DFT results

r2SCAN predicts that MgBa₂B₂S₆ [C2/m, no. 12] has a Ba rms vibrational amplitude per axis at 0 K of 4.3 pm and a Ba rms vibrational amplitude per axis at 300 K of 11.6 pm.
r2SCAN predicts that GaAl7O12 [R-3] has an O rms vibrational amplitude per axis at 0 K of 4.7 pm, an O rms vibrational amplitude per axis at 300 K of 5.7 pm, an Al rms vibrational amplitude per axis at 0 K of 4.1 pm, an Al rms vibrational amplitude per axis at 300 K of 5.3 pm, a Ga rms vibrational amplitude per axis at 0 K of 3.3 pm and a Ga rms vibrational amplitude per axis at 300 K of 5.2 pm.
r2SCAN gives HfGeTe₄ [Cmc2₁, no. 36] a Ge rms vibrational amplitude per axis at 0 K of 4.3 pm, a Ge rms vibrational amplitude per axis at 300 K of 10.1 pm, a Te rms vibrational amplitude per axis at 0 K of 3.9 pm, a Te rms vibrational amplitude per axis at 300 K of 10.6 pm, a Hf rms vibrational amplitude per axis at 0 K of 3.2 pm and a Hf rms vibrational amplitude per axis at 300 K of 9.1 pm.
r2SCAN gives TiS₃ [P2₁/m, no. 11] a S rms vibrational amplitude per axis at 0 K of 5.2 pm, a S rms vibrational amplitude per axis at 300 K of 9.6 pm, a Ti rms vibrational amplitude per axis at 0 K of 4.2 pm and a Ti rms vibrational amplitude per axis at 300 K of 7.9 pm.
r2SCAN predicts that Mg₂BO₃F [Pnma, no. 62] has a B rms vibrational amplitude per axis at 0 K of 5.0 pm, a B rms vibrational amplitude per axis at 300 K of 6.8 pm, an O rms vibrational amplitude per axis at 0 K of 5.4 pm, an O rms vibrational amplitude per axis at 300 K of 7.8 pm, a F rms vibrational amplitude per axis at 0 K of 5.6 pm and a F rms vibrational amplitude per axis at 300 K of 8.0 pm.
r2SCAN gives In₃AgP₂Se₂ [P4̄m2, no. 115] an In rms vibrational amplitude per axis at 0 K of 4.2 pm and an In rms vibrational amplitude per axis at 300 K of 11.1 pm.
r2SCAN predicts that CdCuAgSiS₄ [I4̄, no. 82] has an Ag rms vibrational amplitude per axis at 0 K of 5.4 pm, an Ag rms vibrational amplitude per axis at 300 K of 16.0 pm, a Cd rms vibrational amplitude per axis at 0 K of 4.7 pm and a Cd rms vibrational amplitude per axis at 300 K of 13.0 pm.
r2SCAN gives Sn2P2S6 [Pc] a P rms vibrational amplitude per axis at 0 K of 4.9 pm, a P rms vibrational amplitude per axis at 300 K of 11.4 pm, a S rms vibrational amplitude per axis at 0 K of 5.8 pm, a S rms vibrational amplitude per axis at 300 K of 13.5 pm, a Sn rms vibrational amplitude per axis at 0 K of 5.0 pm and a Sn rms vibrational amplitude per axis at 300 K of 15.6 pm.
r2SCAN predicts that GaAg₂BS₄ [I4̄, no. 82] has an Ag rms vibrational amplitude per axis at 0 K of 5.3 pm and an Ag rms vibrational amplitude per axis at 300 K of 15.6 pm.
r2SCAN predicts that alpha-SnSe [Pnma, no. 62] has a Se rms vibrational amplitude per axis at 0 K of 4.7 pm, a Se rms vibrational amplitude per axis at 300 K of 12.2 pm, a Sn rms vibrational amplitude per axis at 0 K of 4.6 pm and a Sn rms vibrational amplitude per axis at 300 K of 13.3 pm.
r2SCAN predicts that HfS₂ [R3̄m, no. 166] has a S rms vibrational amplitude per axis at 0 K of 4.9 pm, a S rms vibrational amplitude per axis at 300 K of 9.4 pm, a Hf rms vibrational amplitude per axis at 0 K of 3.5 pm and a Hf rms vibrational amplitude per axis at 300 K of 10.0 pm.
r2SCAN gives cubic CdSe [F4̄3m, no. 216] a Se rms vibrational amplitude per axis at 0 K of 4.7 pm, a Se rms vibrational amplitude per axis at 300 K of 14.8 pm, a Cd rms vibrational amplitude per axis at 0 K of 4.9 pm and a Cd rms vibrational amplitude per axis at 300 K of 16.4 pm.
r2SCAN predicts that chalcopyrite InGaP2 [I-42d] has a P rms vibrational amplitude per axis at 0 K of 4.8 pm, a P rms vibrational amplitude per axis at 300 K of 8.5 pm, a Ga rms vibrational amplitude per axis at 0 K of 4.3 pm, a Ga rms vibrational amplitude per axis at 300 K of 8.9 pm, an In rms vibrational amplitude per axis at 0 K of 4.0 pm and an In rms vibrational amplitude per axis at 300 K of 9.3 pm.
r2SCAN gives Al₂SbAs [P4̄m2, no. 115] an Al rms vibrational amplitude per axis at 0 K of 5.3 pm, an Al rms vibrational amplitude per axis at 300 K of 9.7 pm, an As rms vibrational amplitude per axis at 0 K of 4.2 pm, an As rms vibrational amplitude per axis at 300 K of 9.0 pm, a Sb rms vibrational amplitude per axis at 0 K of 3.8 pm and a Sb rms vibrational amplitude per axis at 300 K of 9.1 pm.
r2SCAN gives marcasite-type RuTe2 [Pnnm] a Ru rms vibrational amplitude per axis at 0 K of 3.1 pm, a Ru rms vibrational amplitude per axis at 300 K of 5.7 pm, a Te rms vibrational amplitude per axis at 0 K of 3.1 pm and a Te rms vibrational amplitude per axis at 300 K of 6.2 pm.
r2SCAN predicts that WY₆O₁₂ [R3̄, no. 148] has an O rms vibrational amplitude per axis at 0 K of 5.5 pm, an O rms vibrational amplitude per axis at 300 K of 8.0 pm, an Y rms vibrational amplitude per axis at 0 K of 3.5 pm, an Y rms vibrational amplitude per axis at 300 K of 6.8 pm, a W rms vibrational amplitude per axis at 0 K of 2.7 pm and a W rms vibrational amplitude per axis at 300 K of 5.6 pm.